Q: What does r2SCAN on HSE06 geometries give for Ti on Hf's site next to interstitial H in HfO2 (Pca21) (charge -2, spin 1/2, about C1 symmetry, nucleus: O with 2 Hf at 2.05 to 2.07 Å, 1 Ti at 2.08 Å and 1 H at 2.34 Å, 2.08 Å from the atom with the most spin) (remark: the electron may be partly the host's own)?
A: The oxygen-17 quadrupole coupling constant (QCC) is 1.37 MHz and the local spin population from Voronoi analysis is -0.005 electrons.